Zr5Ru4Ni (space group P4/mmm), (101) surface, 9.5 Å film by HSE (remark: doubtful: it includes the strain energy of another functional's geometry) => specific surface energy 2.50 J m-2
Sc2Co2Zn (space group Immm), (100) surface, 11.8 Å film by MGGAC => electron work function 3.88 eV